Simulation summary

With r2SCAN meta-GGA, we obtain for Ba3Sn2 [P43212, no. 96] (300 K) a third-order anharmonic force in classically sampled thermal configurations as a percent of the harmonic force of 20, a 100 × τ_4ph⁻¹/τ_total⁻¹ for heat-carrying modes of 7 and a wave-like tunneling share of κL in percent of 19. Calculations on O3-NaScO2 (600 K) with r2SCAN meta-GGA yield a third-order anharmonic force in classically sampled thermal configurations as a percent of the harmonic force of 22, a 100 × τ_4ph⁻¹/τ_total⁻¹ for heat-carrying modes of 16 and a wave-like tunneling share of κL in percent of 7. With r2SCAN+U, we obtain for delafossite CoPtO2 (600 K) a third-order anharmonic force in classically sampled thermal configurations as a percent of the harmonic force of 16, a 100 × τ_4ph⁻¹/τ_total⁻¹ for heat-carrying modes of 13 and a wave-like tunneling share of κL in percent of 0.00. Calculations on In8SbAs7 [F-43m, no. 216] (300 K) with r2SCAN+rVV10 yield a third-order anharmonic force in classically sampled thermal configurations as a percent of the harmonic force of 18 and a 100 × τ_4ph⁻¹/τ_total⁻¹ for heat-carrying modes of 20.